| Formula | Symmetry | Case | Theory | Remark | Result | lab value |
|---|---|---|---|---|---|---|
| chalcopyrite CuGaSe2 | I-42d | V substituting for Cu, 1 in 10 | HSE06 | - | calculated widest DOS gap near the Fermi level EF 0.444 eV; calculated energy separation between the highest filled and lowest empty states 0.158 eV; net spin magnetization integrated over the cell 4 μB; maximum local spin moment 2.958 μB | undoped CuGaSe2 (chalcopyrite, I-42d): band gap = 1.68 eV (300 K) |
| Mg2SnSiP4 | I-4, tetragonal | (100)-oriented surface, 11.6 Å film | r2SCAN | - | ionization energy 5.17 eV | - |
| Sc3Zr | - | (0001) slab, about 8 Å thick, with Lu for the outermost Sc | MGGAC | - | mean density of states in a window of roughly ±0.2 eV centred on EF 1.296 states/eV per atom | - |
| CaPtAuAl2 | P4/nmm, tetragonal | (100)-oriented surface, 8.6 Å film | PBEsol | - | surface energy γ 1.18 J m-2 | - |
| Bi4Sb2Se3Te6 | P3m1 | - | HSE06+D3(BJ) | - | calculated widest DOS gap near the Fermi level EF 0.665 eV; calculated energy separation between the highest filled and lowest empty states 0.665 eV | - |
| SrAg2Zn | R-3m, rhombohedral | - | PET-OMat-S (machine-learned potential) | - | bulk modulus B 40 GPa | - |
| Ta4Nb4CN3 | P3m1 | neutral O interstitial, 48-atom cell | HSE12s | - | mean density of states in a window of roughly ±0.4 eV centred on EF 0.347 states/eV per atom | - |
| Sr4Ag4Te3SBr4 | I4mm | - | HSE06 | - | calculated band gap 1.77 eV | - |
| Au5Cu3Ni | Fmm2, orthorhombic | - | r2SCAN | - | mean density of states in a window of roughly ±0.4 eV centred on EF 0.411 states/eV per atom | - |
| BaGe7As6P6 | P-1, triclinic | - | SevenNet-l3i5 (machine-learned potential) | - | E_f -0.15 eV atom⁻¹ | - |
| SrCuNiP2 | I-4m2, tetragonal | Zn_Ni, 1 in 5 | HSE06 | - | mean density of states in a window of roughly ±0.4 eV centred on EF 0.181 states/eV per atom | - |
| In4GaAs3Sb2 | R3m, rhombohedral | (11-20)-oriented surface, 6.6 Å film | HSE12+SOC | - | calculated direct band gap 1.205 eV | - |
| 1T-NbS2 | - | C_S, 2.78% C | GFN1-xTB (tight binding) | doubtful: it relaxed to a cell whose proportions differ from the given one's by over 8% | mean density of states in a window of roughly ±0.4 eV centred on EF 0.851 states/eV per atom | - |
| CuPN2 | I-42d, tetragonal | Bi_P, 1 in 8 | TASK | doubtful | calculated widest DOS gap near the Fermi level EF 1.478 eV | - |
| Ca3S5O | Imm2, orthorhombic | - | MACE-MPA-0 (machine-learned potential) | - | modulus of rigidity (Hill average) 13.95 GPa; polycrystalline Young's modulus (Hill) 37.79 GPa; maximum zone-centre vibrational frequency of the computational cell 706.3 cm-1; Poisson's ratio from the Hill-averaged bulk and shear moduli 0.355; longitudinal sound speed in the polycrystalline material 5.102 km/s; transverse wave speed cT in a polycrystalline solid 2.418 km/s | - |
| Co2Cu5 | R-3m, rhombohedral | (11-20)-oriented surface, 6.2 Å film | LDA | - | magnetization M 0.47 Bohr magnetons per atom | - |